Calculations on an NbOI2-type monolayer of NbOI2 (at -1% biaxial strain, in a form with the cell's two metals shifted opposite ways, on the polar form's lattice) with r²SCAN+rVV10 (remark: not checked against measurements) yield an E_rel (reference: polar structure) of 0.6 meV per 8-atom cell.
Calculations on monolayer TaOFCl in the NbOI₂ structure with alternating Cl and F bridges and metal–metal dimers across the Cl bridges (nonpolar reference, fully relaxed) with r²SCAN+rVV10 (remark: not checked against measurements; it has no polar well) yield an E_rel (reference: polar structure) of 0.0 meV per 8-atom cell.
Calculations on a single layer of NbOI₂-type NbOBr₂ (ε = -1% biaxial, antiparallel displacements of the two metals in the cell, polar-phase lattice constants) with r²SCAN+rVV10 (remark: not checked against measurements) yield an E_rel (reference: polar structure) of 2.88 meV per 8-atom cell.